crystal	symmetry	case	theory	average volume per atom [Å3/atom]
Sr2TiRuO6	#87	biaxial ε∥ = +2.4%, (001) plane	DFT (PBE)	13
ordered Ta0.5Nb0.5N	#187	P-6m2-ordered, unlike-pair fraction 25%	SevenNet-l3i5 (machine-learned potential)	11
Pb3Si	P-4m2	-	DFT (PBEsol)	35
MgNiO2	#156	-	SevenNet-0 (machine-learned potential)	10